First-principles data

Calculations on the δ-Ni2Si(100) slab in which one Ni atom 0.7 Å below the Ni-terminated surface is replaced by Ag (lattice constants ordered b < a < c, silver displaced from the site upon relaxation) with BEEF-vdW on rescaled rev-vdW-DF2 geometries (remark: the same calculation in rev-vdW-DF2 missed its lab check on pure metals) yield a segregation energy relative to the equivalent site 3.8 Å below the surface (negative if this site is favored) of -1.37 eV. With rev-vdW-DF2, we obtain for CH2C adsorbed on Mo/N-terminated β-Mo2N(001) (remark: this method missed its lab check) a formation energy with CH4(g) and H2(g) as reference states of 1.20 eV. With r2SCAN+rVV10//rev-vdW-DF2, we obtain for SiO adsorbed on an aluminum-terminated γ-TiAl(110) slab (remark: the same calculation in rev-vdW-DF2 missed its lab check; some starts fell apart, so it may be short-lived; the slab's lower magnetic state isn't used) an Ead (negative = bound) of -3.29 eV and a formation energy referenced to gas-phase H2O, SiH4 and H2 of -1.54 eV. Calculations on SiBrCl3 adsorbed on the Si-terminated TiSi(210) surface (b < c < a) with detailed balance with unit sticking on r2SCAN+rVV10//rev-vdW-DF2 (remark: the same calculation in rev-vdW-DF2 missed its lab check on binding energies) yield a log10 k_des(200 °C) in s⁻¹ of 10.0, a log10 k_des(300 °C) in s⁻¹ of 11.0 and a log10 k_des(400 °C) in s⁻¹ of 11.8.